Computed values

1. C$_{17}$H$_{15}$N$_{3}$ (space group P-1, triclinic): HSE06 hybrid DFT calculated least direct gap 2.93 eV, calculated band gap with spin-orbit coupling 2.88 eV
2. CuMo$_{2}$O$_{7}$ (space group P2/c, monoclinic): r2SCAN+U calculated least direct gap 2.26 eV
3. Ba$_{2}$GaTe (space group Cmcm, orthorhombic): HSE06 hybrid DFT calculated least direct gap 0.35 eV
4. PtSc$_{6}$O$_{12}$ (space group R-3, rhombohedral): HSE06 hybrid DFT calculated least direct gap 0.85 eV
5. K2YbCdAs2 (space group P-4m2): r2SCAN+rVV10 calculated least direct gap 0.23 eV, calculated band gap with spin-orbit coupling 0.07 eV
6. Li$_{3}$Pu$_{2}$Br$_{8}$ (space group P-1, triclinic): HSE06 hybrid DFT calculated least direct gap 0.37 eV
7. NbVO$_{4}$ (space group I4$_{1}$/a, tetragonal): HSE06 hybrid DFT calculated least direct gap 2.78 eV
8. C$_{14}$H$_{26}$Mo$_{2}$N$_{3}$NaO$_{17}$ (space group P1, triclinic): HSE06 hybrid DFT calculated least direct gap 3.69 eV
9. C$_{10}$H$_{15}$Cl$_{2}$CrO (space group P-1, triclinic): HSE06 hybrid DFT calculated least direct gap 2.68 eV
10. NaGdP$_{4}$O$_{12}$ (space group P2$_{1}$/c, monoclinic): HSE06 hybrid DFT calculated least direct gap 7.67 eV
11. C$_{6}$H$_{6}$ClN (chloroaniline) (space group Pnma, orthorhombic): HSE06 hybrid DFT calculated least direct gap 3.60 eV, calculated band gap with spin-orbit coupling 3.60 eV
12. Rb$_{2}$Cr$_{2}$NpS$_{6}$ (space group C2/m, monoclinic): HSE06 hybrid DFT calculated least direct gap 2.52 eV
13. Ba2AlNbO6 (space group R-3m): HSE06 hybrid DFT calculated least direct gap 4.22 eV, calculated band gap with spin-orbit coupling 4.22 eV
14. Eu(SH)Br (space group P6$_{3}$mc, hexagonal): HSE06 hybrid DFT calculated least direct gap 2.89 eV
15. KLiTe$_{2}$ (space group Pnma, orthorhombic): r2SCAN+rVV10 calculated least direct gap 0.93 eV, calculated band gap with spin-orbit coupling 0.88 eV
16. ZnScAlS$_{4}$ (space group Imma, orthorhombic): HSE06 hybrid DFT calculated least direct gap 2.12 eV, calculated band gap with spin-orbit coupling 2.11 eV